First-principles data

* CdSnS2 (R-3m): PBEsol calculated E_gap 0.15 eV
* AgMgAsO4 (Cmcm): PBEsol formation energy -1.49 eV/atom